Simulation summary

HSE06 on r2SCAN geometries predicts that an In atom (bonded to 6 O; 3.99 Å from the defect) at an O vacancy holding one H (charge +1; as H on metal; the missing O was bonded to 3 In; nearest metals In at 2.0 Å, In at 2.3 Å, In at 2.4 Å, In at 3.1 Å and In at 3.6 Å) in amorphous 10:1:1 indium-gallium-zinc oxide (remark: such values missed their lab check, which had only other elements; a learned potential made the glass) has a ¹¹⁵In NMR quadrupolar coupling parameter C_Q of 140 MHz. HSE06 on r2SCAN geometries gives an In atom (bonded to 5 O and 1 H; to 5 O without the defect; 2.06 Å from the defect) at interstitial H (charge -1; as H on metal; nearest metals In at 1.8 Å, In at 2.1 Å, Zn at 2.9 Å, In at 3.4 Å and In at 3.5 Å) in a-InGaZnO4 at a low density of 5.53 g/cm³ (remark: such values missed their lab check, which had only other elements; a learned potential made the glass; usually not the lowest form at this charge) a ¹¹⁵In NMR quadrupolar coupling parameter C_Q of -171 MHz. r2SCAN meta-GGA predicts that an In atom (bonded to 6 O at 2.11 to 2.47 Å) in amorphous 3:1:1 indium-gallium-zinc oxide (defect-free, quenched sample 3) (remark: such values missed their lab check, which had only other elements; a learned potential made the glass) has a ¹¹⁵In NMR quadrupolar coupling parameter C_Q of 323 MHz and a η (EFG) of 0.41. LAK on r2SCAN geometries predicts that an In atom (bonded to 5 O; 2.86 Å from the defect) at interstitial H (charge -1; as a hydroxyl; nearest metals In at 2.7 Å, In at 2.7 Å, In at 2.9 Å, In at 3.1 Å and Zn at 3.1 Å) in amorphous indium-zinc oxide (1:1 In:Zn) (remark: such values missed their lab check, which had only other elements; a learned potential made the glass; it may ionize in a larger cell; metals trap two of the electrons, and in HSE06 such forms are almost never as stable as charge +1; includes a lasting rearrangement of the glass; the sign means little, as η is near 1) has a ¹¹⁵In NMR quadrupolar coupling parameter C_Q of 131 MHz. LAK on r2SCAN geometries gives an In atom (bonded to 5 O at 2.00 to 2.51 Å) in amorphous In-Ga-Zn oxide (In:Ga:Zn = 4:1:1) (defect-free, quenched sample 3) (remark: such values missed their lab check, which had only other elements; a learned potential made the glass) a ¹¹⁵In NMR quadrupolar coupling parameter C_Q of -378 MHz. HSE06 on r2SCAN geometries gives an In atom (bonded to 6 O; to 7 O without the defect; 3.61 Å from the defect) at an O vacancy holding one H (charge -1; as H on metal; the missing O was bonded to 1 In and 2 Ga; nearest metals Ga at 1.8 Å, In at 2.0 Å, Ga at 2.7 Å, Ga at 3.0 Å and Ga at 3.5 Å) in amorphous In-Ga oxide (In:Ga = 3:1) (remark: such values missed their lab check, which had only other elements; a learned potential made the glass; it may ionize in a larger cell; metals trap two of the electrons, and in HSE06 such forms are almost never as stable as charge +1) a ¹¹⁵In NMR quadrupolar coupling parameter C_Q of -122 MHz. HSE06 on r2SCAN geometries gives an In atom (bonded to 5 O; 3.69 Å from the defect) at interstitial H (charge +1; as a hydroxyl; nearest metals Ga at 2.4 Å, Ga at 2.4 Å, In at 2.9 Å, In at 3.1 Å and Ga at 3.1 Å) in amorphous 2:2:1 indium-gallium-zinc oxide (remark: such values missed their lab check, which had only other elements; a learned potential made the glass) a ¹¹⁵In NMR quadrupolar coupling parameter C_Q of 207 MHz. HSE06 on r2SCAN geometries gives an In atom (bonded to 5 O; 3.32 Å from the defect) at interstitial H (charge +1; as a hydroxyl; nearest metals Zn at 2.5 Å, Zn at 2.5 Å, Zn at 2.6 Å, Zn at 2.6 Å and Zn at 2.6 Å) in amorphous indium-zinc oxide (1:3 In:Zn) (remark: such values missed their lab check, which had only other elements; a learned potential made the glass; includes a lasting rearrangement of the glass) a ¹¹⁵In NMR quadrupolar coupling parameter C_Q of 82 MHz. r2SCAN meta-GGA predicts that an In atom (bonded to 5 O; 3.37 Å from the defect) at interstitial H (charge -1; as a hydroxyl; nearest metals Ga at 2.3 Å, In at 2.5 Å, In at 2.8 Å, In at 3.1 Å and In at 3.4 Å) in amorphous In-Ga oxide (In:Ga = 1:1) (remark: such values missed their lab check, which had only other elements; a learned potential made the glass; metals trap two of the electrons, and in HSE06 such forms are almost never as stable as charge +1; includes a lasting rearrangement of the glass) has a ¹¹⁵In NMR quadrupolar coupling parameter C_Q of 213 MHz and a η (EFG) of 0.54. LAK on r2SCAN geometries predicts that an In atom (bonded to 5 O; to 6 O without the defect; 3.96 Å from the defect) at an O vacancy (charge +2; the missing O was bonded to 1 In and 3 Ga; nearest metals Ga at 2.2 Å, In at 2.3 Å, Ga at 2.5 Å, Ga at 2.6 Å and Ga at 3.0 Å) in amorphous 1:3:2 indium-gallium-zinc oxide (remark: such values missed their lab check, which had only other elements; a learned potential made the glass) has a ¹¹⁵In NMR quadrupolar coupling parameter C_Q of 151 MHz. LAK on r2SCAN geometries gives an In atom (bonded to 5 O; 3.78 Å from the defect) at interstitial H (charge -1; as H on metal; nearest metals Zn at 1.7 Å, Zn at 1.8 Å, In at 2.1 Å, Zn at 3.1 Å and Zn at 3.7 Å) in amorphous In-Zn oxide (In:Zn = 1:2) (remark: such values missed their lab check, which had only other elements; a learned potential made the glass; usually not the lowest form at this charge) a ¹¹⁵In NMR quadrupolar coupling parameter C_Q of -106 MHz. LAK on r2SCAN geometries predicts that an In atom (bonded to 5 O; 3.97 Å from the defect) at interstitial H (charge -1; as a hydroxyl; nearest metals In at 2.6 Å, In at 2.7 Å, In at 2.7 Å, In at 2.8 Å and In at 2.9 Å) in amorphous In2O3 (remark: such values missed their lab check, which had only other elements; a learned potential made the glass; it may ionize in a larger cell; metals trap two of the electrons, and in HSE06 such forms are almost never as stable as charge +1) has a ¹¹⁵In NMR quadrupolar coupling parameter C_Q of -236 MHz. r2SCAN meta-GGA predicts that an In atom (bonded to 5 O; to 6 O without the defect; 3.59 Å from the defect) at an O vacancy (charge +2; the missing O was bonded to 3 In and 1 Zn; nearest metals Zn at 1.9 Å, In at 2.3 Å, In at 2.4 Å, In at 2.6 Å and In at 3.4 Å) in amorphous In-Ga-Zn oxide (In:Ga:Zn = 3:1:2) (remark: such values missed their lab check, which had only other elements; a learned potential made the glass; includes a lasting rearrangement of the glass) has a ¹¹⁵In NMR quadrupolar coupling parameter C_Q of -192 MHz and a η (EFG) of 0.72.